- tetragonal B2Ir5Mg2Ti (P4/mbm, no. 127): DFT (r2SCAN) mean Mg Bader volume 5.1 Å³, mean Ti Bader volume 8.4 Å³, mean Ir Bader volume 20.0 Å³, mean B Bader volume 6.5 Å³